Computed values

- (100)-oriented tetragonal HfNiSi2 surface [P4/nmm], 14.6 Å film: r²SCAN+rVV10 work function 4.5 eV
- cubic MgYCu2 [Fm-3m], lanthanum substitutional on yttrium, 1 in 8: GGA-PBEsol substitution energy 0.3 eV